According to DFT-r2SCAN, an O atom (neighbours Ga at 1.82 Å (which has 4 O), In at 2.11 Å (5 O), In at 2.12 Å (4 O); 2.46 Å from the defect) at an O vacancy holding one H (charge 0; as H on metal; the missing O was bonded to 1 In, 1 Ga and 1 Zn; nearest metals Zn at 1.7 Å, In at 2.1 Å, Ga at 2.5 Å, Zn at 3.2 Å and Zn at 3.5 Å) in melt-quenched amorphous InGaZnO4 (quench rate 270 K/ps) (remark: a learned potential made the glass; this form is never the stable one in HSE06) has an integrated s spin density within the atom's PAW sphere of 0.004 electrons and a p-electron spin moment of the atom within its PAW sphere of 0.054 electrons.